Task: estimate the PET-MAD-S 1.6 (machine-learned potential) result for Pb2Tl2S3 (space group C2/m).
Answer: E_f -0.6 eV atom⁻¹

Task: estimate the HSE06 hybrid DFT result for Al2C (space group P63/mmc).
Answer: E_f -0.1 eV atom⁻¹

Task: estimate the PET-MAD-S 1.6+D3(BJ) (machine-learned potential) result for TlGaSSe (space group P63mc).
Answer: E_f -0.5 eV atom⁻¹

Task: estimate the vdW-DF3-opt1 result for Al3PtZr3Si2 (space group P-62m).
Answer: E_f -0.8 eV atom⁻¹

Q: What does PET-MAD-S 1.6 (machine-learned potential) give for ordered FrK2I2Br0.5Cl0.5 (space group Cm)?
A: The E_f is -1.9 eV atom⁻¹.

Task: estimate the r2SCAN+D4 result for barium gallate (space group Fd-3m).
Answer: E_f -2.1 eV atom⁻¹

Q: What does r2SCAN+rVV10+SOC give for HfSn2S4Se2 (space group Cm)?
A: The E_f is -0.9 eV atom⁻¹.

Task: estimate the HSE06 hybrid DFT result for ZrAg4Te3S (space group Cm).
Answer: E_f -0.5 eV atom⁻¹

Task: estimate the vdW-DF3-opt1 result for ordered Sn0.5Ge0.5S0.75Se0.25 (space group Cm) (remark: doubtful: it includes the strain energy of another functional's geometry).
Answer: E_f -0.4 eV atom⁻¹

Task: estimate the HSE06 hybrid DFT result for PdNiCo (space group Imm2).
Answer: E_f -0.2 eV atom⁻¹

Task: estimate the optB88-vdW result for Al6RhTi (space group P4/mmm) (remark: doubtful: it includes the strain energy of another functional's geometry).
Answer: E_f -0.4 eV atom⁻¹

Q: What does DFT (PBEsol) give for InNiTi (space group P-62m)?
A: The E_f is -0.3 eV atom⁻¹.

Task: estimate the DFT-LDA result for ordered GeS0.4Te0.6 (space group Cm).
Answer: E_f -0.2 eV atom⁻¹

Q: What does DFT (PBEsol) give for Al3CuTi4 (space group P4/mmm)?
A: The E_f is -0.3 eV atom⁻¹.

Q: What does MACE-MPA-0 (machine-learned potential) give for VCr3Se5S (space group P1)?
A: The E_f is -0.6 eV atom⁻¹.

Task: estimate the DFT (PBEsol) result for B4AsP3 (space group Cm).
Answer: E_f -0.3 eV atom⁻¹

Q: What does r2SCAN meta-GGA give for VAg2AsO6 (space group P-1)?
A: The E_f is -1.4 eV atom⁻¹.

Task: estimate the HSE06 hybrid DFT result for ZnZr2 (space group P63/mmc).
Answer: E_f -0.1 eV atom⁻¹

Task: estimate the SevenNet-0 (machine-learned potential) result for Zn3Rh2Ba (space group P6/mmm) (remark: doubtful: it relaxed to a cell whose proportions differ from the given one's by over 8%).
Answer: E_f -0.4 eV atom⁻¹

Q: What does r2SCAN meta-GGA give for ordered In0.8Ga0.2As0.8Sb0.2 (space group R3m)?
A: The E_f is -0.4 eV atom⁻¹.

Task: estimate the r2SCAN meta-GGA result for CdSc2O4 (space group R3m).
Answer: E_f -3.0 eV atom⁻¹

Task: estimate the DFT (PBEsol) result for BaPBiO6 (space group P312).
Answer: E_f -1.9 eV atom⁻¹

Task: estimate the HSE06 hybrid DFT result for Al2Ca2SrAs4 (space group C2/m).
Answer: E_f -1.0 eV atom⁻¹

Q: What does HSE06 hybrid DFT give for Pb3SnRh2 (space group Pn-3m)?
A: The E_f is -0.2 eV atom⁻¹.

Task: estimate the r2SCAN meta-GGA result for TiNbZrN3 (space group P-3m1).
Answer: E_f -1.6 eV atom⁻¹

Task: estimate the DFT (PBEsol) result for Co2KP2 (space group I4/mmm).
Answer: E_f -0.6 eV atom⁻¹

Q: What does DFT (PBEsol) give for In6Pd (space group P4/mmm)?
A: The E_f is -0.1 eV atom⁻¹.

Task: estimate the r2SCAN+D4 result for RbNaZn2Bi2 (space group P-3m1) (remark: doubtful: it includes the strain energy of another functional's geometry).
Answer: E_f -0.3 eV atom⁻¹

Q: What does DFT (PBEsol) give for Ti2As (space group I4/mmm)?
A: The E_f is -0.9 eV atom⁻¹.

Task: estimate the PET-OMat-S (machine-learned potential) result for ZnPbSSe (space group P3m1).
Answer: E_f -0.6 eV atom⁻¹

Q: What does DFT-LDA give for GaSe (space group Fm-3m)?
A: The E_f is -0.4 eV atom⁻¹.
Experimentally, GaSe (phase not stated) has a formation enthalpy of -158.99 kJ/mol, or -0.82391 eV/atom (298 K).

Task: estimate the DFT (PBEsol) result for ScRb3Br6 (space group R-3).
Answer: E_f -1.9 eV atom⁻¹